1. an O vacancy in amorphous InGaZnO4 (cooled at 3 K/ps), mean over samples: HSE (remark: a learned potential made the glass; not checked against measurements; the RPA puts such levels lower in energy; some of its traps are shallow in r2SCAN, and may ionise in a larger cell) +2/0 transition level depth below the conduction band edge, from the global-minimum site of each charge state -0.22 eV